Computed values

ZrHfO$_{4}$ (Pc), $\mathrm{O_{i}}$ defect, polar orthorhombic phase, Hf and Zr in alternate (001) planes, charge +1, spin 1/2, about C1 symmetry, nucleus: O with 2 Hf at 2.06 to 2.10 Å and 1 Zr at 2.19 Å, 3.4 Å from the atom with the most spin
functional: HSE06
remark: this charge is never the stable one
¹⁷O A-tensor eigenvalue of smallest magnitude: -0.67 MHz
¹⁷O HFC principal value A$_{ii}$ (second largest in magnitude): -0.72 MHz
largest-magnitude principal value of the ¹⁷O hyperfine tensor: -12.5 MHz
core-polarization contribution to the ¹⁷O isotropic hyperfine coupling constant: 3.11 MHz

monoclinic ZrO$_{2}$ (P2$_{1}$/c), $\mathrm{Si_{Zr}}$ defect, charge -1, spin 1/2, about C1 symmetry, nucleus: O with 1 Si at 1.69 Å and 2 Zr at 2.15 to 2.16 Å, 1.69 Å from the atom with the most spin
functional: HSE06
¹⁷O A-tensor eigenvalue of smallest magnitude: -22.6 MHz
¹⁷O HFC principal value A$_{ii}$ (second largest in magnitude): -23.3 MHz
largest-magnitude principal value of the ¹⁷O hyperfine tensor: -47.1 MHz
core-polarization contribution to the ¹⁷O isotropic hyperfine coupling constant: 5.88 MHz

rutile GeO2 (P42/mnm), N on O's site next to interstitial H, charge +1, spin 1/2, about Cs symmetry, nucleus: O with 3 Ge at 1.88 to 1.91 Å, 2.69 Å from the atom with the most spin, mean of 2 alike
functional: HSE06
¹⁷O A-tensor eigenvalue of smallest magnitude: 0.58 MHz
¹⁷O HFC principal value A$_{ii}$ (second largest in magnitude): 0.92 MHz
largest-magnitude principal value of the ¹⁷O hyperfine tensor: -6.43 MHz
core-polarization contribution to the ¹⁷O isotropic hyperfine coupling constant: 1.54 MHz

alpha-quartz SiO$_{2}$, ($\mathrm{F_{O}}$–$\mathrm{F_{i}}$) defect complex, charge -1, spin 1/2, about C1 symmetry, nucleus: O with 2 Si at 1.60 to 1.63 Å, 1.63 Å from the atom with the most spin
functional: HSE06
remark: this charge is never the stable one
¹⁷O A-tensor eigenvalue of smallest magnitude: -39.5 MHz
¹⁷O HFC principal value A$_{ii}$ (second largest in magnitude): -40.1 MHz
largest-magnitude principal value of the ¹⁷O hyperfine tensor: -53.1 MHz
core-polarization contribution to the ¹⁷O isotropic hyperfine coupling constant: 2.37 MHz

ZnGaInO$_{4}$ (P2/m), ($\mathrm{Al_{Ga}}$–$\mathrm{O_{i}}$) defect complex, Ga and Zn ordered in rows, charge +1, spin 1/2, about Cs symmetry, nucleus: O with 1 O at 1.31 Å and 2 In at 2.27 Å, part of the defect, 1.31 Å from the atom with the most spin
functional: HSE06
¹⁷O A-tensor eigenvalue of smallest magnitude: 41.0 MHz
¹⁷O HFC principal value A$_{ii}$ (second largest in magnitude): 44.4 MHz
largest-magnitude principal value of the ¹⁷O hyperfine tensor: -189 MHz
core-polarization contribution to the ¹⁷O isotropic hyperfine coupling constant: 62.8 MHz

m-HfO$_{2}$, $\mathrm{As_{O}}$ defect, charge +2, spin 1/2, on the O site with 3 Hf at a mean 2.08 Å, about C1 symmetry, nucleus: O with 3 Hf at 2.03 to 2.14 Å, 2.67 Å from the atom with the most spin
functional: HSE06
remark: this charge is never the stable one
¹⁷O A-tensor eigenvalue of smallest magnitude: -8.54 MHz
¹⁷O HFC principal value A$_{ii}$ (second largest in magnitude): -8.70 MHz
largest-magnitude principal value of the ¹⁷O hyperfine tensor: -27.8 MHz
core-polarization contribution to the ¹⁷O isotropic hyperfine coupling constant: 5.12 MHz

zincite (ZnO), $\mathrm{N_{O}}$ defect, charge +1, spin 1, about C1 symmetry, nucleus: O with 4 Zn at 1.96 to 1.98 Å, 3.14 Å from the atom with the most spin
functional: HSE06
remark: this charge is never the stable one
¹⁷O A-tensor eigenvalue of smallest magnitude: 0.39 MHz
¹⁷O HFC principal value A$_{ii}$ (second largest in magnitude): 0.56 MHz
largest-magnitude principal value of the ¹⁷O hyperfine tensor: -8.80 MHz
core-polarization contribution to the ¹⁷O isotropic hyperfine coupling constant: 2.44 MHz

rutile (TiO$_{2}$), $\mathrm{Ga_{Ti}}$ defect, charge +1, spin 1, about Cs symmetry, nucleus: O with 3 Ti at 1.93 to 2.00 Å, 2.75 Å from the atom with the most spin, mean of 4 alike
functional: HSE06
¹⁷O A-tensor eigenvalue of smallest magnitude: 0.18 MHz
¹⁷O HFC principal value A$_{ii}$ (second largest in magnitude): 0.23 MHz
largest-magnitude principal value of the ¹⁷O hyperfine tensor: -5.11 MHz
core-polarization contribution to the ¹⁷O isotropic hyperfine coupling constant: 1.37 MHz

alpha-Al$_{2}$O$_{3}$, ($\mathrm{Cl_{O}}$–$\mathrm{H_{i}}$) defect complex, charge +1, spin 1/2, about C1 symmetry, nucleus: O with 4 Al at 1.86 to 1.98 Å and 1 H at 2.03 Å, 2.03 Å from the atom with the most spin
functional: HSE06
remark: this charge is never the stable one
¹⁷O A-tensor eigenvalue of smallest magnitude: -25.1 MHz
¹⁷O HFC principal value A$_{ii}$ (second largest in magnitude): -25.2 MHz
largest-magnitude principal value of the ¹⁷O hyperfine tensor: -52.8 MHz
core-polarization contribution to the ¹⁷O isotropic hyperfine coupling constant: 6.88 MHz

hexagonal La$_{2}$O$_{3}$, $\mathrm{V_{O}}$ defect, charge -2, spin 1, on the O site with 4 La at a mean 2.39 Å, about C3v symmetry, nucleus: O with 6 La at 2.64 to 2.84 Å, 5.19 Å from the atom with the most spin, mean of 3 alike
functional: HSE06
¹⁷O A-tensor eigenvalue of smallest magnitude: 1.71 MHz
¹⁷O HFC principal value A$_{ii}$ (second largest in magnitude): 2.22 MHz
largest-magnitude principal value of the ¹⁷O hyperfine tensor: 2.89 MHz
core-polarization contribution to the ¹⁷O isotropic hyperfine coupling constant: -0.44 MHz

Si$_{2}$N$_{2}$O (Cmc2$_{1}$), ($\mathrm{N_{O}}$–$\mathrm{V_{O}}$) defect complex, charge 0, spin 1/2, about Cs symmetry, nucleus: O with 2 Si at 1.63 Å, 5.17 Å from the atom with the most spin, mean of 2 alike
functional: HSE06
¹⁷O A-tensor eigenvalue of smallest magnitude: -1.97 MHz
¹⁷O HFC principal value A$_{ii}$ (second largest in magnitude): -2.02 MHz
largest-magnitude principal value of the ¹⁷O hyperfine tensor: -3.22 MHz
core-polarization contribution to the ¹⁷O isotropic hyperfine coupling constant: 0.24 MHz

MgO (Fm-3m), N on O's site, charge +1, spin 1, about D3d symmetry, nucleus: O with 6 Mg at 2.10 to 2.15 Å, 2.92 Å from the atom with the most spin, mean of 6 alike
functional: HSE06
¹⁷O A-tensor eigenvalue of smallest magnitude: 0.83 MHz
¹⁷O HFC principal value A$_{ii}$ (second largest in magnitude): 0.86 MHz
largest-magnitude principal value of the ¹⁷O hyperfine tensor: -13.9 MHz
core-polarization contribution to the ¹⁷O isotropic hyperfine coupling constant: 3.90 MHz